Computed values

chalcopyrite MgSiAs₂, biaxially strained by -3% in the (100) plane by DFT-PBEsol → volume 22.7 Å³ per atom